Calculations on Mg3Bi2 [R-3c] with MS-PBEl yield a calculated band gap of 0.00 eV. When Mg3Bi2 (amorphous) is measured, the optical gap is 0.26 eV (film, 85 K, as deposited, unannealed, optical absorption).
Calculations on Nb3Ti3GeSi2 [P-62m, hexagonal] with r2SCAN+D3(BJ) yield a calculated band gap of 0.00 eV.